Computed values

With r2SCAN, we obtain for a (001)-oriented FeNi4Zn3 surface (#123) a r2SCAN-calculated energy of nondissociative adsorption of H2S of -0.77 eV.

With r2SCAN, we obtain for a (112)-oriented ScPd5Ge surface (#123) a r2SCAN-calculated energy of nondissociative adsorption of H2S of -0.76 eV.

With r2SCAN, we obtain for a (111)-oriented YPt3P surface (#99) a r2SCAN-calculated energy of nondissociative adsorption of H2S of -0.76 eV.

Calculations on a (001)-oriented Ni3ZnB2 surface (#12) with r2SCAN yield a r2SCAN-calculated energy of nondissociative adsorption of H2S of -0.49 eV.

Calculations on a (100)-oriented La2Pt4AlSi3 surface (#115) with r2SCAN yield a r2SCAN-calculated energy of nondissociative adsorption of H2S of -0.81 eV.

Calculations on the (111) surface of CeNiB4 (I4/mmm) with r2SCAN yield a r2SCAN-calculated energy of nondissociative adsorption of H2S of -0.65 eV.

Calculations on a (100)-oriented SrPd2Bi2 surface (#11) with r2SCAN yield a r2SCAN-calculated energy of nondissociative adsorption of H2S of -0.71 eV.

With r2SCAN, we obtain for a (011)-oriented La3Pt4Al4 surface (#71) a r2SCAN-calculated energy of nondissociative adsorption of H2S of -0.62 eV.

With r2SCAN, we obtain for the (100) surface of Sc6Ni5Ru (Cmmm) a r2SCAN-calculated energy of nondissociative adsorption of H2S of -0.78 eV.

With r2SCAN, we obtain for a (110)-oriented Pd2B surface (#58) a r2SCAN-calculated energy of nondissociative adsorption of H2S of -0.92 eV.

With r2SCAN, we obtain for the (112) surface of PrPdIn5 (P4/mmm) a r2SCAN-calculated energy of nondissociative adsorption of H2S of -0.60 eV.

With r2SCAN, we obtain for a (210)-oriented B20 PdGa surface a r2SCAN-calculated energy of nondissociative adsorption of H2S of -0.53 eV.

With r2SCAN, we obtain for a (1-11)-oriented ordered NiGe0.125Si0.875 surface (#2) a r2SCAN-calculated energy of nondissociative adsorption of H2S of -0.78 eV.

Calculations on a (112)-oriented CrNi2B4 surface (#71) with r2SCAN yield a r2SCAN-calculated energy of nondissociative adsorption of H2S of -0.64 eV.

With r2SCAN, we obtain for the (11-20) surface plane of stumpflite (PtSb) a r2SCAN-calculated energy of nondissociative adsorption of H2S of -0.28 eV.

Calculations on a (11-21)-oriented DyPdPb surface (#189) with r2SCAN yield a r2SCAN-calculated energy of nondissociative adsorption of H2S of -0.68 eV.